transition-state theory on ωB97M-V//r²SCAN+rVV10 gives (cyclopentadienyl)tris(dimethylamido)hafnium adsorbed on a full inhibitor layer of 1-octanethiol (bound by OctSH + OH* → C8H17S* + H2O; 4.2 per nm²), less one molecule per cell, on amorphous HfO2 with 6.7×10¹⁴ OH/cm² (cell footprint 1.19 nm², gas pressure set to 10 Pa) (remark: not checked against measurements; one patch of a glass that a learned potential made; with estimated vibrations) a log10 of the equilibrium fractional coverage of the molecular (non-dissociated) precursor state at 250 °C, ignoring its reactions of -5.6.